Simulation summary

V_O with 2 added H near the a-HfO₂/a-InGa₃Zn₂O₈ interface, depth in a-InGa₃Zn₂O₈ = 1.4 Å, relative to interface 1
functional: r²SCAN
remark: one site in one model; includes a wider rearrangement of the stack; a lower structure may be missing; the passivant doesn't stay bonded at the defect; binding against interstitial H probably comes from the glass's unlike sites, not an attraction; not checked against measurements
binding energy (positive if bound) relative to 2 separate atoms of interstitial H 4.9 Å into the amorphous InGa₃Zn₂O₈, Fermi level at mid-gap of amorphous InGa₃Zn₂O₈: 0.73 eV